First-principles data

At the r²SCAN+rVV10 level, a polar o-phase (Pca21) Hf0.5Zr0.5O2 (011) film with 8 layers of metal ions and vacuum on both sides (1 H2O adsorbed for every 37 Å² of each face, alternately stacked Hf and Zr planes, polar direction parallel to c) (remark: not checked against measurements; it may have no barrier to the lower form; only metastable) shows a spacing between cation layers 1 and 2 (counted from the polarization's positive face) of 1.447 Å, a spacing between cation layers 2 and 3 (counted from the polarization's positive face) of 1.991 Å, a spacing between cation layers 3 and 4 (counted from the polarization's positive face) of 1.708 Å, a spacing between cation layers 4 and 5 (counted from the polarization's positive face) of 1.904 Å, a spacing between cation layers 5 and 6 (counted from the polarization's positive face) of 1.673 Å and a spacing between cation layers 6 and 7 (counted from the polarization's positive face) of 1.934 Å.

According to r²SCAN+rVV10, the 6-cation-layer free-standing (100) slab of C2/m θ-Al2O3 (indexed on a 11.8 × 2.9 × 5.6 Å cell, 2×1 cell, with 2 × (O replaced by NH) on each face per 33 Å² cell) (remark: not checked against measurements) has a spacing between cation layers 1 and 2 (counted from the surface, mean of both faces) of 2.848 Å, a spacing between cation layers 2 and 3 (counted from the surface, mean of both faces) of 2.853 Å and a spacing between cation layers 3 and 4 (counted from the surface, mean of both faces) of 2.842 Å.